Computed values

At the r2SCAN+rVV10 level, MoOCl4 on O-precovered Ir(111) (quarter monolayer, fcc hollows, 2×2 periodicity) (coverage 0.98 per nm², intact) (remark: at best metastable, as a reacted form is lower in r2SCAN+rVV10) shows a Bader charge on the adsorbate (net, positive for electron loss) of -0.39 e and an adsorbate-induced work function change of 0.44 eV. At the r2SCAN+rVV10 level, trimethylsilyldimethylamine adsorbed on unpassivated titanium (0001) (coverage 0.84 per nm², intact) (remark: the slab's magnetism is unchecked; the slab's magnetism is probably much exaggerated; at best metastable, as a reacted form is lower in r2SCAN+rVV10; some Bader basins are ill defined) shows a Bader charge on the adsorbate (net, positive for electron loss) of -0.22 e. At the rev-vdW-DF2 level, C2H5 on Si-terminated Mo5Si3(110) shows a Bader charge on the adsorbate (net) of -0.59 e, a work function shift on adsorption at 1 adsorbate per 1.01 nm² of -0.33 eV and a highest harmonic vibrational frequency of the adsorbate of 2991 cm⁻¹. At the r2SCAN+rVV10 level, MoCl5/Si(100)-(2×1)-Cl (one Cl bonded to each dimer atom) (coverage 0.85 per nm², intact) shows a Bader charge on the adsorbate (net, positive for electron loss) of -0.01 e, a shift in the local vacuum level above the surface upon adsorption of 0.19 eV and an adsorbate spin magnetic moment from Hirshfeld partitioning (absolute value) of 1.00 Bohr magnetons. At the r2SCAN+rVV10 level, ClF3 on fluorinated β-Ga2O3(010) (2.9 terminal F and 8.7 bridging F per nm²) (coverage 0.73 per nm², intact) (remark: the surface is metastable, as it has a lower form) shows a Bader charge on the adsorbate (net, positive for electron loss) of 0.00 e and a shift in the local vacuum level above the surface upon adsorption of -0.39 eV. According to rev-vdW-DF2, MoOI2* on O-precovered Mo(110), 10.7 O nm⁻² (1.12 nm² cell) (remark: the layer rearranges into a higher form than its reference, and a lower one may exist; an adsorbed state may be short-lived; the layer has a lower arrangement that the search missed) has a Bader charge on the adsorbate (net) of -0.64 e, a change in work function due to adsorption of -0.56 eV and a highest harmonic vibrational frequency of the adsorbate of 539 cm⁻¹. At the r2SCAN+rVV10 level, HCl(ads) on clean W(110) (coverage 0.88 per nm², intact) (remark: at best metastable, as a reacted form is lower in r2SCAN+rVV10) shows a Bader charge on the adsorbate (net, positive for electron loss) of 0.00 e and an adsorbate-induced work function change of -0.49 eV. At the r2SCAN+rVV10 level, InMe3 adsorbed on Ge(100)-(2×1), with one H on each dimer atom (coverage 0.78 per nm², intact) (remark: at best metastable, as a reacted form is lower in r2SCAN+rVV10) shows a Bader charge on the adsorbate (net, positive for electron loss) of -0.06 e and a shift in the local vacuum level above the surface upon adsorption of 0.15 eV. According to r2SCAN+rVV10, BuNH2 adsorbed on amorphous SiO2 with 2.1 OSiMe3 and 2.1 OH per nm² (coverage 0.69 per nm², intact) (remark: distant slab atoms move, so it may depend on the cell's size; one small patch, and a learned potential made the glass; the surface is metastable, as it has a lower form) has a Bader charge on the adsorbate (net, positive for electron loss) of 0.09 e and a shift in the local vacuum level above the surface upon adsorption of -0.16 eV. At the r2SCAN+rVV10 level, HCHO(ads) on clean Co(0001) (coverage 1.19 per nm², intact) shows a Bader charge on the adsorbate (net, positive for electron loss) of -0.62 e, an adsorbate-induced work function change of -0.48 eV and an adsorbate spin magnetic moment from Hirshfeld partitioning (absolute value) of 0.02 Bohr magnetons. At the rev-vdW-DF2 level, CH3CH(CH3)NC(CH2)NC(CH3)CH3(ads) on NiSi(111) with Ni/Si termination shows a Bader charge on the adsorbate (net) of -1.96 e, a work function shift on adsorption at 1 adsorbate per 1.54 nm² of -0.91 eV and a highest harmonic vibrational frequency of the adsorbate of 3118 cm⁻¹. At the rev-vdW-DF2 level, RhH(PF3) adsorbed on Si-terminated MnP-type RhSi(011) (axes b < a < c) shows a Bader charge on the adsorbate (net) of -0.56 e, a work function shift on adsorption at 1 adsorbate per 1.58 nm² of 0.31 eV and a highest harmonic vibrational frequency of the adsorbate of 1933 cm⁻¹. At the r2SCAN+rVV10 level, adsorbed Br2 on β-Si3N4(0001) with surface densities of 6.0 nm⁻² NH2 and 6.0 nm⁻² NH (coverage 0.67 per nm², intact) shows a Bader charge on the adsorbate (net, positive for electron loss) of -0.30 e and a shift in the local vacuum level above the surface upon adsorption of 0.85 eV. At the rev-vdW-DF2 level, SiOC(CF3)(CHC(CF3)(O)) adsorbed on Ru(0001) shows a Bader charge on the adsorbate (net) of -0.51 e, a work function shift on adsorption at 1 adsorbate per 1.59 nm² of 0.18 eV and a highest harmonic vibrational frequency of the adsorbate of 3044 cm⁻¹. According to rev-vdW-DF2, CHC on Al-terminated Al3Ti(110) has a Bader charge on the adsorbate (net) of -2.92 e, a work function shift on adsorption at 1 adsorbate per 1.4 nm² of -0.10 eV and a highest harmonic vibrational frequency of the adsorbate of 2956 cm⁻¹. According to rev-vdW-DF2, CCHCHCHC adsorbed on Si-terminated hexagonal MoSi2(10-11) has a Bader charge on the adsorbate (net) of -2.93 e, a work function shift on adsorption at 1 adsorbate per 1.07 nm² of -0.43 eV and a highest harmonic vibrational frequency of the adsorbate of 3080 cm⁻¹.